With r2SCAN meta-GGA, we obtain for the (011) facet of Ni$_4$SbSn$_3$ [Pmm2] (outermost layer Sb, subsurface 2 Ni and, on the other side, outermost layer Sn, subsurface 2 Ni, Sn and Sn) an average surface energy of the two slab faces of 1.40 J/m^2 and a mean direction-averaged surface stress (tensile positive) of 1.4 N/m.

Calculations on the (10$\bar{1}$0) facet of AgLuPb [P$\bar{6}$2m] (outermost layer Pb, subsurface Lu and, on the other side, outermost layer Ag, subsurface AgLuPb) with r2SCAN meta-GGA yield an average surface energy of the two slab faces of 1.05 J/m^2 and a mean direction-averaged surface stress (tensile positive) of 0.9 N/m.

Calculations on the (010) facet of Mo$_2$O$_9$Zn$_3$ [P2$_1$/m] (outermost layer half a layer of Zn, subsurface 2 O, from the bulk band edges) with r2SCAN meta-GGA yield an EA of 3.8 eV.

Calculations on Sb2AsSe [Cm] with r2SCAN+rVV10 yield a nearest-neighbour bond length d(Sb–As) of 2.68 Å and a nearest-neighbour bond length d(Sb–Se) of 2.82 Å.